## LaZn₄ in I4/mmm, no. 139
r2SCAN meta-GGA results
net magnetic moment: 0.00 μB per atom

## Cu2CdSiS4 in Pmn21
r2SCAN meta-GGA results
net magnetic moment: 0.00 μB per atom

## NbOsB3 in Cmcm
r2SCAN meta-GGA results
net magnetic moment: 0.00 μB per atom

## BaIn2Te4 in I422
r2SCAN meta-GGA results
net magnetic moment: 0.00 μB per atom

## PbS in I41/amd
r²SCAN+rVV10 results
net magnetic moment: 0.00 μB per atom

## Li₆Co₇Al₁₆ in Fm-3m, no. 225
r2SCAN meta-GGA results
net magnetic moment: 0.00 μB per atom

## Zr₂TiGeO₈ in Cmmm, no. 65
r2SCAN meta-GGA results
net magnetic moment: 0.00 μB per atom

## TaRh₂B₂ in Cc, no. 9
r2SCAN meta-GGA results
net magnetic moment: 0.00 μB per atom